Formula	Symmetry	Method	Unit-cell parameter a [Å]	Cell parameter along the b axis [Å]	Lattice parameter c [Å]	Crystallographic density Dx [g/cm^3]	Mean NN distance [Å]	∠(a, c) of the conventional cell [°]
RbNaZnS2	C2/c	HSE06	8.184	11.72	6.471	3.068	2.635	123.9